Calculated properties

compound	case	method	remark	0 K thermochemical limit for the reaction [eV]
gas-phase electron-impact dissociative ionization SnHCl3 + e⁻ → H⁺ + SnCl3 + 2e⁻	-	ωB97M-V//ωB97X-D3(BJ)	not checked against measurements	16.39
NH2⁻ formation from SnCl3(NH2) by gas-phase DEA with loss of neutral SnCl3	-	CCSD(T)//ωB97X-D3(BJ)	not checked against measurements	2.38
Br atom elimination from GeF2Br2 upon gas-phase electron capture to leave the GeF2Br⁻ anion	-	PBE0-D3(BJ)//ωB97X-D3(BJ)	not checked against measurements	-0.47
gas-phase ion-pair formation e⁻ + NiCl2(NMe3) → NiCl(NMe3)⁺ + Cl⁻ + e⁻	-	ωB97M-V//ωB97X-D3(BJ)	not checked against measurements	7.25
the gas-phase dissociative ionization e⁻ + MoCp(OH)2 → Mo(OH)2 + Cp⁺ + 2 e⁻	-	r2SCAN-D4//ωB97X-D3(BJ)	not checked against measurements; a ground state's spin is unsure	11.51
e + SiOF2 → O + SiF2+ + 2e (dissociative ionization, gas phase)	-	PBE0-D3(BJ)//ωB97X-D3(BJ)	not checked against measurements	15.73
the gas-phase dissociative ionization e⁻ + ZrCpMe → ZrMe + Cp⁺ + 2 e⁻	-	CCSD(T)//ωB97X-D3(BJ)	not checked against measurements; a ground state's spin is unsure; spin-contaminated	13.01
gas-phase dissociative electron attachment e⁻ + c-Si5H10 → H9Si5 (SMILES [SiH]1[SiH2][SiH2][SiH2][SiH2]1) + H⁻	parent molecule: cyclopentasilane	ωB97M-V//ωB97X-D3(BJ)	not checked against measurements	2.90
the gas-phase dissociative ionization e⁻ + GeMe2Br → GeMe2 + Br⁺ + 2 e⁻	-	PBE0-D3(BJ)//ωB97X-D3(BJ)	not checked against measurements; a structure keeps a stray imaginary mode	14.46
the gas-phase dissociative ionization e⁻ + La(SH) → La + SH⁺ + 2 e⁻	-	CCSD(T)//ωB97X-D3(BJ)	not checked against measurements; spin-contaminated; an atom's spin-orbit lowering may be too small	14.08
gas-phase dissociative ionization e⁻ + HfCp2H → HfCpH + Cp⁺ + 2 e⁻	-	r2SCAN-D4//ωB97X-D3(BJ)	not checked against measurements; a ground state's spin is unsure; a structure keeps a stray imaginary mode	13.02
gas-phase dissociative electron attachment e⁻ + Me2CO → CH3CO + CH3⁻	parent molecule: acetone	r2SCAN-D4//ωB97X-D3(BJ)	not checked against measurements	3.43
the gas-phase dissociative electron attachment e⁻ + ClOF → ClF⁻ + O	-	ωB97M-V//ωB97X-D3(BJ)	not checked against measurements	-0.69
gas-phase dissociative ionization e⁻ + Mo(CO)(PMe3) → Mo(CO)⁺ + PMe3 + 2 e⁻	-	B2GP-PLYP-D3(BJ)//ωB97X-D3(BJ)	not checked against measurements; spin-contaminated	8.27
the gas-phase dissociative ionization e⁻ + Hf(iPr)(OMe)3 → Hf(OMe)3⁺ + iPr + 2 e⁻	-	B2GP-PLYP-D3(BJ)//ωB97X-D3(BJ)	not checked against measurements	8.87
gas-phase electron-impact dissociative ionization GeCl2(NH2)2 + e⁻ → Cl⁺ + GeCl(NH2)2 + 2e⁻	-	ωB97M-V//ωB97X-D3(BJ)	not checked against measurements	17.10
e + SiBr4 → Br + SiBr3+ + 2e (dissociative ionization, gas phase)	-	ωB97M-V//ωB97X-D3(BJ)	not checked against measurements	11.29
gas-phase dissociative electron attachment e⁻ + InMeBr2 → InMeBr⁻ + Br	-	PBE0-D3(BJ)//ωB97X-D3(BJ)	not checked against measurements	1.33
e + IrO2Cl2 → Cl + IrO2Cl+ + 2e (dissociative ionization, gas phase)	-	r2SCAN-D4//ωB97X-D3(BJ)	not checked against measurements	11.77
electron-attachment-induced NSi2H6 loss from gas-phase SiH(NSi2H6) giving SiH⁻	-	CCSD(T)//ωB97X-D3(BJ)	not checked against measurements	3.44
gas-phase dissociative electron attachment e⁻ + YCl2(OiPr) → YCl(OiPr)⁻ + Cl	-	ωB97M-V//ωB97X-D3(BJ)	not checked against measurements	4.24
gas-phase dissociative electron attachment e⁻ + AsMe2 → AsMe + CH3⁻	-	CCSD(T)//ωB97X-D3(BJ)	not checked against measurements	2.43
gas-phase electron-impact dissociative ionization BBrI2 + e⁻ → I⁺ + BBrI + 2e⁻	-	B2GP-PLYP-D3(BJ)//ωB97X-D3(BJ)	not checked against measurements	13.63
the gas-phase dissociative ionization e⁻ + MoCl2(PMe3) → MoCl2 + PMe3⁺ + 2 e⁻	-	B2GP-PLYP-D3(BJ)//ωB97X-D3(BJ)	not checked against measurements	9.61
the gas-phase dissociative electron attachment e⁻ + SiH2(PMe3) → SiH2⁻ + PMe3	-	PBE0-D3(BJ)//ωB97X-D3(BJ)	not checked against measurements	0.66
e + BCl2Br → Br + BCl2+ + 2e (dissociative ionization, gas phase)	-	r2SCAN-D4//ωB97X-D3(BJ)	not checked against measurements	11.65
gas-phase ion-pair formation e⁻ + Ga(allyl) → Ga⁺ + allyl⁻ + e⁻	-	B2GP-PLYP-D3(BJ)//ωB97X-D3(BJ)	not checked against measurements	7.80
gas-phase dissociative ionization e⁻ + MoCl(OMe) → MoCl⁺ + OCH3 + 2 e⁻	-	ωB97M-V//ωB97X-D3(BJ)	not checked against measurements	11.50
the gas-phase dissociative ionization e⁻ + ZnEt(NMe2) → ZnEt⁺ + NMe2 + 2 e⁻	-	PBE0-D3(BJ)//ωB97X-D3(BJ)	not checked against measurements	9.73
gas-phase dissociative electron attachment e⁻ + SiMe3Et → SiMe2Et⁻ + CH3	-	ωB97M-V//ωB97X-D3(BJ)	not checked against measurements	3.05
S⁻ + H channel of DEA to gaseous SH	-	r2SCAN-D4//ωB97X-D3(BJ)	not checked against measurements	1.55
electron-induced cleavage of a free GeCl2(OH2) molecule into neutral GeCl2, the H2O⁺ fragment ion and 2 outgoing electrons	-	r2SCAN-D4//ωB97X-D3(BJ)	not checked against measurements	12.93